When HfBaAs2O8 (#147) is calculated with MS0, the formation enthalpy is -2.39 eV per atom.

When Y3As2Bi (#164) is calculated with DFT-LDA (remark: doubtful: it includes the strain energy of another functional's geometry), the formation enthalpy is -1.38 eV per atom.

We ran DFT (PBEsol) on MgGeTeO6 (#149) and found that its formation enthalpy is -1.70 eV per atom.

We ran DFT (PBEsol) on PbNa2Se2O8 (#166) and found that its formation enthalpy is -1.19 eV per atom.